Calculations on Zr5TaN6 (space group C2/m) with r2SCAN yield an elastic constant (C11) of 466 GPa, an elastic constant (C12) of 162 GPa, an elastic constant (C13) of 202 GPa, an elastic constant (C22) of 470 GPa, an elastic constant (C23) of 198 GPa and an elastic constant (C33) of 430 GPa.
With r²SCAN shifted to the HSE06 gap, we obtain for LiNpO₅Pb (space group C2/c) a refractive index at long wavelengths of 2.14, an electronic permittivity of 4.56, a refractive index at 589 nm of 2.22, a birefringence at long wavelengths of 0.169, a birefringence at 589 nm of 0.166 and a Abbe number of 16.